{"compound": "Cu2SiSeS2", "space_group": "Cc, #9", "method": "hybrid DFT (HSE06)", "calculated band gap [eV]": 2.05}